Computed values

According to HSE06 ΔSCF on r2SCAN+rVV10 geometries, a surface Al atom (bonded to 3 O, and to O of the adsorbate; 0.3 Å above the adsorbate-free surface's top heavy atom) beside intact adsorbed Si(OEt)4 on Al₂O₃(0001) (α phase, clean surface) (coverage 0.73 × 10¹⁴ cm⁻²) (remark: its lab check passed, but had no case like this) has an aluminum 2p3/2 core-electron binding energy shift (ΔCEBE) from the same level in the substrate of -0.06 eV.